Computed values

| formula | space group | method | d_interlayer (bulk) [Å] | shortest distance between atoms in adjacent layers [Å] |
|---|---|---|---|---|
| BaSr3Ir | Pmn21 | r²SCAN+rVV10 | 7.46 | 4.34 |